Compound, Case, Theory, Remark, Result
NiO⁺ formation from gas-phase NiOCl (e⁻ + NiOCl → NiO⁺ + Cl + 2e⁻), -, B2GP-PLYP-D3(BJ)//ωB97X-D3(BJ), not checked against measurements, minimum energy thermochemically required for the reaction at 0 K 12.14 eV
"wz-AlN:Mg,Ti with 8.33% Mg and 8.33% Ti as percentages of all cation sites", "(0001) film, εxx = εyy = +1%, single SQS cell (Al₄₀Mg₄Ti₄N₄₈)", r2SCAN+rVV10, -, average Bader charge of Al 2.50 e; average Bader charge of Mg 1.70 e; average Bader charge of Ti 2.05 e; average Bader charge of N -2.39 e
Sn_Ga with added F near the a-Al₂O₃/a-InGaZnO₄ interface, at a depth of 2.5 Å in amorphous InGaZnO₄ from interface 1, r2SCAN, one site in one model; includes a wider rearrangement of the stack; not checked against measurements, "energy gain on capture of a free F atom (positive if bound), Fermi level at the a-InGaZnO₄ valence band maximum 2.60 eV; E_bind of F (isolated-atom reference, positive = stable against loss of the atom), EF at mid-gap of amorphous InGaZnO₄ 3.35 eV; fluorine binding energy (positive when bound, relative to the free atom) for EF at the bottom of the conduction band of amorphous InGaZnO₄ 4.11 eV"
isolated neutral Zn–Hf atom pair, "lowest-energy state found, zero impact parameter, as a function of c.m. collision energy", scalar-relativistic CCSD(T), "not checked against measurements; lacks spin-orbit coupling, which matters here; less sure, as one determinant describes the pair poorly", r_min(E = 1 eV) 2.192 Å; r_min(E = 3 eV) 1.972 Å; r_min(E = 10 eV) 1.667 Å